First-principles data

According to PBEsol, Mo3VC2 (space group No. 7) (-2% biaxial strain parallel to (001)) has a density of states within about 0.4 eV of the Fermi level of 0.555 states/eV per atom, an energy relative to the unstrained cell of 16.31 meV/atom and a mean in-plane stress, positive in tension of -11.34 GPa.
At the vdW-DF-C09 level, Si7C3Ge4 (space group No. 160) shows a density of states within about 0.4 eV of the Fermi level of 0.138 states/eV per atom.
According to LDA, MnKH3 (space group No. 221) (FM spin arrangement) (remark: doubtful) has a density of states within about 0.4 eV of the Fermi level of 0.504 states/eV per atom and a spin polarisation near the Fermi level of -68.03 %.
According to PBE, Ni3PtGe2Si2 (space group No. 6) (ε_[010] = -0.5%, uniaxial) has a density of states within about 0.4 eV of the Fermi level of 0.305 states/eV per atom.
According to GFN1-xTB (tight binding), As2AlB3N6 (space group No. 156) (at 4 GPa) has a density of states within about 0.4 eV of the Fermi level of 0.228 states/eV per atom.
According to PBEsol, BiZn (space group No. 61) (+4.5% biaxial strain in (001), no Poisson relaxation) has a density of states within about 0.4 eV of the Fermi level of 0.196 states/eV per atom and a mean in-plane stress, positive in tension of 3.879 GPa.
At the PBE level, Sn3Cu2Ni6Pd (space group No. 164) (-4.5% biaxial strain parallel to (0001)) shows a density of states within about 0.4 eV of the Fermi level of 0.529 states/eV per atom.
According to PBE, Al3Fe3Se4O4 (space group No. 160) has a density of states within about 0.4 eV of the Fermi level of 0.390 states/eV per atom, a spin polarisation near the Fermi level of -17.65 % and a largest spin moment on one atom of 2.865 μB.
At the r²SCAN+rVV10 level, TiHfSe3Te (space group No. 11) shows a density of states within about 0.4 eV of the Fermi level of 0.247 states/eV per atom.
According to BLYP, HfTi5CN5 (space group No. 8) (uniaxial [100] strain of +1%, laterally clamped) has a density of states within about 0.4 eV of the Fermi level of 0.377 states/eV per atom.
At the PBEsol level, Sn7Ge2Si7 (space group No. 156) shows a density of states within about 0.4 eV of the Fermi level of 0.177 states/eV per atom.
At the GFN1-xTB (tight binding) level, NbW3S7Se (space group Pm) shows a density of states within about 0.4 eV of the Fermi level of 0.326 states/eV per atom, a shear modulus (Hill average) of 30.00 GPa and a Young's modulus (Hill average) of 76.81 GPa.
According to PBE, MoVGe4 (space group No. 11) has a density of states within about 0.4 eV of the Fermi level of 0.461 states/eV per atom.
According to r2SCAN, Mo7WN8 (space group No. 8) has a density of states within about 0.4 eV of the Fermi level of 0.355 states/eV per atom.
At the PBEsol level, TiCrCN (space group No. 8) (+2.4% biaxial strain in (001), no Poisson relaxation) shows a density of states within about 0.4 eV of the Fermi level of 0.365 states/eV per atom, a largest spin moment on one atom of 1.649 μB, an energy relative to the unstrained cell of 20.88 meV/atom and a mean in-plane stress, positive in tension of 15.05 GPa.
According to PBEsol, VNb2N3 (space group No. 187) (+1.2% biaxial strain parallel to (0001)) has a density of states within about 0.4 eV of the Fermi level of 0.222 states/eV per atom, an energy relative to the unstrained cell of 6.399 meV/atom and a mean in-plane stress, positive in tension of 8.712 GPa.
At the r2SCAN level, Co6ZrGe6 (space group No. 191) (+1.5% biaxial strain parallel to (0001)) shows a density of states within about 0.4 eV of the Fermi level of 0.633 states/eV per atom.
According to PBEsol, Mn2AuZn (space group P4/mmm) has a density of states within about 0.4 eV of the Fermi level of 0.674 states/eV per atom and a largest spin moment on one atom of 3.423 μB.
According to PBEsol, Re4As6S3 (space group No. 160) (ε_[11-20] = +1%, uniaxial) (remark: doubtful) has a density of states within about 0.4 eV of the Fermi level of 0.102 states/eV per atom.
At the PBEsol level, Ti2Zr3Hf2N7 (space group No. 12) (uniaxial [001] strain of -3%, laterally clamped) shows a density of states within about 0.4 eV of the Fermi level of 0.355 states/eV per atom, an energy relative to the unstrained cell of 18.89 meV/atom and a uniaxial stress, positive in tension of -18.97 GPa.
At the PBE level, Sn2Si4C3Ge3 (space group P3m1) shows a density of states within about 0.4 eV of the Fermi level of 0.109 states/eV per atom.
At the LDA level, MoWP2I2 (space group No. 26) (ε_[001] = -1%, uniaxial) shows a density of states within about 0.4 eV of the Fermi level of 0.586 states/eV per atom.
According to PBEsol, WTa5N6 (space group No. 25) has a density of states within about 0.4 eV of the Fermi level of 0.201 states/eV per atom.
At the r2SCAN level, RuPt3Ti4Si8 (space group No. 6) shows a density of states within about 0.4 eV of the Fermi level of 0.543 states/eV per atom.
At the LDA level, ZrWSn2Se4S4 (space group C2/m) (remark: doubtful: the average over energy may be far from the value at the Fermi level itself, and can even change the other way) shows a density of states within about 0.4 eV of the Fermi level of 0.428 states/eV per atom.
At the LDA level, TaWS4 (space group No. 164) (remark: doubtful) shows a density of states within about 0.4 eV of the Fermi level of 0.323 states/eV per atom.
At the LDA level, MoTiN2 (space group No. 174) (+1.6% biaxial strain parallel to (0001)) shows a density of states within about 0.4 eV of the Fermi level of 0.316 states/eV per atom.
At the rev-vdW-DF2 level, Ge2SbGaTe5 (space group No. 156) (40% unlike-species pairs, P3m1 ordering) shows a density of states within about 0.4 eV of the Fermi level of 0.351 states/eV per atom and an energy relative to the P3m1 order with 20% unlike pairs of 2.100 meV/atom.
At the LAK level, AlTi3C2 (space group No. 194) shows a density of states within about 0.4 eV of the Fermi level of 0.289 states/eV per atom.
At the PBE level, Al5GaN5P (space group No. 156) shows a density of states within about 0.4 eV of the Fermi level of 0.088 states/eV per atom.
According to PBE, MnP-type IrSi (space group Pnma) has a density of states within about 0.4 eV of the Fermi level of 0.396 states/eV per atom.
At the PBE level, Pt8GeSi7 (space group No. 6) shows a density of states within about 0.4 eV of the Fermi level of 0.255 states/eV per atom.